Simulation summary

r²SCAN+rVV10 run on Cr(O2)F2 (C2/m, no. 12) finished: effective hole mass for density of states calculations = 5.6 m_e, effective density of states for holes at room temperature = 3.3e+20 cm^-3, E(VB) − E(VB−1) in the spin channel of the valence-band maximum = 0.39 eV
r²SCAN+U+rVV10 run on CaFeCl6 (C2/c, no. 15) finished: effective hole mass for density of states calculations = 5.6 m_e, effective density of states for holes at room temperature = 3.3e+20 cm^-3, E(VB) − E(VB−1) in the spin channel of the valence-band maximum = 0.00 eV